Simulation summary

MoNbS4 (space group Cm, No. 8) by optB88-vdW => volume 19.0 Å³/atom
NiAuMgZn (space group P4/mmm), 2 + 2 superlattice by MACE-MPA-0 (machine-learned potential) => volume 15.2 Å³/atom
Bi2S3, free-standing 2D crystal by r²SCAN+D3(BJ) (remark: doubtful: it includes the strain energy of another functional's geometry) => formation energy -0.43 eV/atom
ZrSSe, sheet, two layers, turned 180°, Se over Zr by PBE+D3(BJ) => ionization energy 5.77 eV
HfZrCN (space group P3m1), 3 + 3 superlattice by PET-MAD-S 1.6 (machine-learned potential) => formation energy -1.40 eV/atom
VGeSi (space group F222, No. 22) by r²SCAN => formation energy -0.23 eV/atom
MoS2, free-standing 2D crystal, 180°-twisted bilayer, S-on-S stacking by PBE+D3(BJ) => binding energy of the two layers 0.340 J/m²
ZrS2, sheet, two layers, turned 180°, S over S by SCAN => ionization energy 6.75 eV
ZnHgSiSe4 (space group I-4, No. 82) by PET-OMAD-S (machine-learned potential) => shear modulus (Hill average) 20.22 GPa, Young's modulus (Hill average) 51.83 GPa, elastic constant C11 64.61 GPa, elastic constant C12 43.37 GPa, elastic constant C13 25.46 GPa, elastic constant C33 48.89 GPa
MoZr2HfC4 (space group Cm, No. 8) by optB88-vdW => density of states within about 0.4 eV of the Fermi level 0.337 states/eV per atom
NiCoFe (space group P3m1, No. 156) by EAM (force field) => volume 11.2 Å³/atom
AlGaB4N6 (space group Pm), 1 + 1 superlattice by r²SCAN => mean distance from Al to its 4 nearest neighbours 1.798 Å, mean distance from Ga to its 4 nearest neighbours 1.849 Å